DFT results

## a-HfO2 at a surface coverage of 6.7 OH/nm², reaction O-H* + AlMe2Cl → O-AlMeCl* + CH4 (first ligand exchange), A_cell = 1.19 nm²
HSE06-D3(BJ)//r2SCAN+rVV10 results
remark: one patch of a glass that a learned potential made
theoretical pre-reaction bandgap of the thin slab with surface states included: 5.28 eV
slab HOMO energy vs. vacuum before reaction: -6.39 eV
position of the initial slab's lowest empty electronic state relative to E_vac: -1.11 eV

## α-cristobalite SiO2(101) with 4.9 single silanols per nm², band of the O-H stretch of weakly hydrogen-bonded OH bonded to Si (one mode per cell) at the reacting site before the step O-SiMe3* + MgCp2 → O-Mg(C5H5)* + Si(C5H5)Me3 (earlier: SiMe3(NMe2) binds at O-H and loses NMe2 as HNMe2), 1.6 nm² cell
PBEsol results
remark: not checked against measurements; rough, from few k-points
IR intensity per cell summed over both in-plane directions: 420 km/mol

## Ge (space group Fd-3m), Pt on Ge's site at the 90° Shockley partial, Burgers vector 1/6⟨112⟩, line along ⟨110⟩, glide plane (111), core structure: glide set, with the single-period reconstruction, one defect per 16.1 Å of line
r2SCAN results
distance between Pt and its closest neighboring atom at the core, charge 0: 2.39 Å
Löwdin charge on Pt at the dislocation core in charge state 0: 0.38 e
distance from the dislocation core center to the most stable site, q = 0: 1.0 Å
excess Voronoi cell volume in the defect-free core at its preferred segregation site (charge state 0): 0.8 %